HSE06 gives NaPO2NH in R-3 a calculated least direct gap of 6.96 eV.
Experimentally, BaPo (Fm-3m) has a density of 6.3 g/cm³ (halite type). HSE06 gives cubic BaPo in Fm-3m a calculated least direct gap of 2.58 eV, a calculated band gap with spin-orbit coupling of 1.29 eV, a density of 6.19 g/cm³ and an energy above competing phases of -269 meV/atom.
HSE06 gives AgZnGaTe3 in C2221 a calculated least direct gap of 1.46 eV.
Experiment gives ZrS3 (P21/m) a smallest direct gap of 2.57 eV (ZrSe3 type, single crystal, E perpendicular to b, optical absorption) and an optical gap of 2.2 eV (ZrSe3 type, optical absorption). HSE06 predicts that monoclinic ZrS3 in P21/m has a calculated least direct gap of 2.06 eV and a calculated band gap with spin-orbit coupling of 1.97 eV.
HSE06 gives monoclinic Cu2ZnSiTe3S in Cm a calculated least direct gap of 1.26 eV and a calculated band gap with spin-orbit coupling of 1.01 eV.
HSE06 predicts that monoclinic Ca2Mn3O8 in C2/m has a calculated least direct gap of 3.57 eV.
HSE06 gives orthorhombic InSbSe in Pnma a calculated least direct gap of 1.47 eV and a calculated band gap with spin-orbit coupling of 1.38 eV.
HSE06 gives monoclinic LaCuTeS in P21/c a calculated least direct gap of 1.05 eV and a calculated band gap with spin-orbit coupling of 0.85 eV.